| compound | case | method | result |
|---|---|---|---|
| fifth transition state in the aqueous cleavage of the Si-N bond of Si(NH2)3-N(SiH3)2 (a cluster model of silicon nitride) by HF with H3PO4 | 3 further explicit waters, etchant at 1 mol/L, its parts already together, associative path; at this point: Si-N breaks | B3LYP-D4/C-PCM | Si-N distance (bond to the leaving group) 2.841 Å; magnitude of the imaginary frequency 88 cm-1 |
| the third transition state in the aqueous cleavage of the Si-N bond of Si(NH2)2(OH)-NHSiH3 (a cluster model of silicon nitride) by NH2OH (by its O) | 3 further explicit waters, etchant at 1 mol/L, associative path; at this point: 2 H transfers | B3LYP-D4/C-PCM | Si-N distance (bond to the leaving group) 1.924 Å; magnitude of the imaginary frequency 668 cm-1 |
| aqueous Si(NH2)3-NHSi(CH3)3 | before any attack on the bond shown by the dash | B3LYP-D4/C-PCM | Si-N distance (bond to the leaving group) 1.723 Å |
| the first transition state in the aqueous cleavage of the Si-N bond of SiF3-NHSiH3 (a cluster model of silicon nitride) by H3PO4 | 3 further explicit waters, etchant at 1 mol/L, associative path; at this point: Si-O forms | B3LYP-D4/C-PCM | Si-N distance (bond to the leaving group) 1.679 Å; magnitude of the imaginary frequency 109 cm-1; Si-O distance (forming bond) 2.338 Å; angle between the forming bond and the bond to the leaving group 83 degrees |
| third transition state for cleavage of the Si–N bond in the SiCN cluster model Si(NH2)3-NHSi(CH3)3 by HF2⁻ in aqueous solution | 3 further explicit waters, etchant at 1 mol/L, associative path; at this point: H transfer | B3LYP-D4/C-PCM | Si-N distance (bond to the leaving group) 1.877 Å; magnitude of the imaginary frequency 1024 cm-1 |
| gaseous Si(NH3)⁺ | doublet, cation of: amminesilicon | ωB97X-D3(BJ) | Si-N distance 1.990 Å |
| the product complex of the gas-phase reaction Si(CH3)2(N(CH3)2)2 + HOSiH2OSiH2OH → Si(CH3)2(N(CH3)2)(OSiH2OSiH2OH) + HN(CH3)2 | singlet; second reactant: a molecular model of a pair of neighbouring silanols; surface modeled: silica | ωB97X-D3(BJ) | Si-N distance (bond that the reaction breaks) 3.76 Å; Si-N Mayer bond order (bond that the reaction breaks) 0.00; H-O distance (bond that the reaction breaks) 2.82 Å; H-O Mayer bond order (bond that the reaction breaks) 0.00; Si-O distance (bond that the reaction forms) 1.65 Å; Si-O Mayer bond order (bond that the reaction forms) 1.06 |
| TS1 for Si–N bond cleavage in Si(OH)3–NHSiH3 (silicon nitride cluster model) by H2PO4⁻ in water | 3 further explicit waters, etchant at 1 mol/L, associative path; at this point: Si-O forms and H transfer | B3LYP-D4/C-PCM | Si-N distance (bond to the leaving group) 1.892 Å; magnitude of the imaginary frequency 150 cm-1; Si-O distance (forming bond) 2.296 Å; angle between the forming bond and the bond to the leaving group 170 degrees |
| fifth transition state in the aqueous cleavage of the Si-N bond of Si(NH2)3-NHSi(NH2)3 (a cluster model of silicon nitride) by HF with H3O⁺ | 3 further explicit waters, etchant at 1 mol/L, its parts already together, associative path; at this point: H transfer | B3LYP-D4/C-PCM | Si-N distance (bond to the leaving group) 1.799 Å; magnitude of the imaginary frequency 1049 cm-1 |
| first transition state in the aqueous cleavage of the Si-N bond of SiH-NH at a corner of the cage Si4(NH)6, whose other corners bear H (a cluster model of silicon nitride) by F⁻ | 3 further explicit waters, etchant at 1 mol/L, associative path; at this point: Si-F forms | B3LYP-D4/C-PCM | Si-N distance (bond to the leaving group) 1.761 Å; magnitude of the imaginary frequency 96 cm-1; Si-F distance (forming bond) 2.435 Å; angle between the forming bond and the bond to the leaving group 79 degrees |
| gas-phase reaction Si(CH3)3(N(CH3)2) + cyclo[NHSiH2NHSiH2] → Si(CH3)3(NHSiH2NHSiH2N(CH3)2) | second reactant: a molecular model of a silazane ring of two Si; surface modeled: silicon nitride | ωB97X-D3(BJ) | Si-N distance (reacting bond in the first reactant) 1.74 Å; Si-N Mayer bond order (reacting bond in the first reactant) 1.07; Hirshfeld charge on the Si in the first reactant 0.41 e |
| second intermediate in the aqueous cleavage of the Si-N bond of Si(NH2)3-NHSiH3 (a cluster model of silicon nitride) by HO2⁻ (keeping its O-O bond) | 3 further explicit waters, etchant at 1 mol/L, associative path; at this point: adduct | B3LYP-D4/C-PCM | Si-N distance (bond to the leaving group) 2.186 Å; Si-O distance (new bond) 1.708 Å; angle between the new bond and the bond to the leaving group 85 degrees |
| the first transition state in the aqueous cleavage of the Si-N bond of Si(OH)3-N(SiH3)2 (a cluster model of silicon nitride) by H3PO4 | 3 further explicit waters, etchant at 1 mol/L, associative path; at this point: Si-O forms | B3LYP-D4/C-PCM | Si-N distance (bond to the leaving group) 1.876 Å; magnitude of the imaginary frequency 106 cm-1; Si-O distance (forming bond) 2.432 Å; angle between the forming bond and the bond to the leaving group 175 degrees |
| the second transition state in the aqueous cleavage of the Si-N bond of Si(NH2)3-NHSiH3 (a cluster model of silicon nitride) by water (helped by NH3) | 3 further explicit waters, etchant at 1 mol/L, associative path; at this point: Si-N breaks and H transfer | B3LYP-D4/C-PCM | Si-N distance (bond to the leaving group) 1.983 Å; magnitude of the imaginary frequency 1040 cm-1 |
| first intermediate in the aqueous cleavage of the Si-N bond of Si(OPO(OH)2)(OH)2-NHSiH3 (a cluster model of nitride in phosphoric acid) by water | 3 further explicit waters, in pure water, associative path; at this point: adduct | B3LYP-D4/C-PCM | Si-N distance (bond to the leaving group) 1.933 Å |
| the fourth transition state in the aqueous cleavage of the Si-N bond of Si(OSiH3)(NH2)2-NHSiH3 (a cluster model of silicon oxynitride) by water | 3 further explicit waters, in pure water, associative path; at this point: Si-N breaks | B3LYP-D4/C-PCM | Si-N distance (bond to the leaving group) 2.497 Å; magnitude of the imaginary frequency 131 cm-1 |